{"formula": "TaCo9Al2", "sg": "P4/mmm, tetragonal", "xc": "r2SCAN + spin-orbit coupling", "anisotropy constant K [MJ/m³]": -0.91, "magnetocrystalline energy [meV per magnetic atom]": -0.089, "total spin magnetisation (μ₀M_spin) [T]": 1.12}